Sn(100) on Si3N4(10−10) (α-silicon nitride structure) by r2SCAN+rVV10 => interface spacing 2.40 Å
Hf(0001) on BN(110) (zinc blende structure) by r2SCAN+rVV10 => interface spacing 1.86 Å
β-silicon nitride-type Si3N4(10−10) covered by Fe(110) by r2SCAN+rVV10 => interface spacing 1.76 Å
baddeleyite-type ZrO2(001) covered by Pd(111) by r2SCAN+rVV10 => interface spacing 1.65 Å
Mo(110) on Pt2Si(101) (ThH2 structure) by r2SCAN+rVV10 => interface spacing 2.17 Å
TiSi-terminated Ti5Si3(10−11) covered by Pd(111) by r2SCAN+rVV10 => interface spacing 0.88 Å
CoSi(110) covered by Pd(111) by r2SCAN+rVV10 => interface spacing 1.44 Å
MoB(110) covered by Pt(111) by r2SCAN+rVV10 => interface spacing 1.55 Å
polar orthorhombic hafnia-type HfO2(100) covered by NiAl(110) by r2SCAN+rVV10 => interface spacing 1.80 Å
NaTaO3(010) covered by Cu(111) by r2SCAN+rVV10 => interface spacing 2.12 Å
RuAl(110) on Sr-ended SrZrO3(101) (orthorhombic perovskite structure) by r2SCAN+rVV10 => interface spacing 2.53 Å
Cu2O(111) covered by Ag(001) by r2SCAN+rVV10 => interface spacing 1.61 Å
ZnO(10−10) covered by TiN(001) by r2SCAN+rVV10 => interface spacing 2.12 Å
PdCoO2(01−12) covered by Ba(110) by r2SCAN+rVV10 => interface spacing 1.60 Å
corundum-type Ga2O3(01−12) covered by Pt(111) by r2SCAN+rVV10 => interface spacing 2.02 Å
Ti-terminated Ti5Si3(10−11) covered by Zn(0001) by r2SCAN+rVV10 => interface spacing 1.62 Å
polar orthorhombic hafnia-type HfO2(210) covered by Pd(111) by r2SCAN+rVV10 => interface spacing 1.91 Å
Sn-terminated CaSnO3(010) covered by Ru(0001) by r2SCAN+rVV10 => interface spacing 1.76 Å
MoSi-terminated Mo3Si(001) covered by Al(001) by r2SCAN+rVV10 => interface spacing 2.07 Å
LiYF4(101) covered by Cd(0001) by r2SCAN+rVV10 => interface spacing 2.56 Å
CaWO4(001) covered by Pt(111) by r2SCAN+rVV10 => interface spacing 2.25 Å
Hf-terminated SrHfO3(010) covered by Re(0001) by r2SCAN+rVV10 => interface spacing 1.89 Å
Na(110) on GaN(10−10) (wurtzite structure) by r2SCAN+rVV10 => interface spacing 1.97 Å
Ti-terminated Ti5Si3(10−11) covered by Os(0001) by r2SCAN+rVV10 => interface spacing 1.66 Å